Calculated properties

| compound | system | functional | remark | result |
|---|---|---|---|---|
| (101) surface of α-cristobalite SiO2 with 4.9 Q³ silanols/nm² | band of the antisymmetric deformation of CH3 bonded to N (4 modes per cell) at the reacting site before the step O-Hf(C5H5)(NMe2)(OH)* + H2O → O-Hf(C5H5)(OH)2* + HNMe2 (earlier: HfCp(NMe2)3 binds at O-H and loses NMe2 as HNMe2, then H2O replaces the grafted group's NMe2 with OH, releasing HNMe2), slab model with a cell area of 1.6 nm² | rev-vdW-DF2 | such values missed their lab check in r2SCAN+rVV10 | harmonic wavenumber (intensity-weighted mean) 1440 cm-1 |
| amorphous InGaZnO4 surface model (OH coverage = 6.9 nm⁻²) | band of the Si-H stretch of SiH2 bonded to N and O (the higher in wavenumber of 2 such; one mode per cell) at the reacting site before the step O-H* + O-SiH2(NEt2)* → (O)2SiH2* + HNEt2 (earlier: SiH2(NEt2)2 binds at O-H and loses NEt2 as HNEt2), slab model with a cell area of 1.2 nm² | rev-vdW-DF2 | such values missed their lab check in r2SCAN+rVV10; one small patch, and a learned potential made the glass | harmonic wavenumber 2131 cm-1 |
| (0001) face of beta-Si3N4 carrying 6.0 NH2 sites and 6.0 NH sites per nm² | gain peak (mostly the bend of NH bonded to two Si; the lower in wavenumber of 2 such) in the infrared difference spectrum (after less before, reacting groups only, field normal to the surface, 20 cm-1 line width) of the step N-H* + SiCl4 → N-SiCl3* + HCl, slab model with a cell area of 1.5 nm² | r2SCAN+rVV10 | such values missed their lab check in r2SCAN+rVV10; the product may have lower forms | harmonic wavenumber 1176 cm-1 |
| otherwise hydrogen-covered silicon (111) face | band of the bend of SiH bonded to three Si (2 modes per cell) beside the reacting site before the step SiH2Cl2(g) → SiH2Cl* + Cl* (at two neighbouring top atoms (bare Si and bare Si)), slab model with a cell area of 1.2 nm² | r2SCAN+rVV10 | - | harmonic wavenumber (intensity-weighted mean) 629 cm-1; harmonic wavenumber with D in place of H 469 cm-1 |
| ferroelectric orthorhombic hafnium oxide | V_{O}–H_{i}, charge -3, at a 3-fold site of O, C1 symmetry, local vibrational mode: the 2nd highest of 3 | r²SCAN | the structure may be metastable in r2SCAN | harmonic wavenumber 1195 cm-1; harmonic wavenumber (D in place of the defect's H) 874 cm-1 |